Q: What does r2SCAN give for hcp Ru (11-24)[1-100] symmetric tilt grain boundary containing F (one solute atom per 0.65 nm²) (remark: this method missed its lab check)?
A: The min E_seg vs. substitutional solute in bulk Ru (E_seg < 0: segregation favored) is -1.88 eV.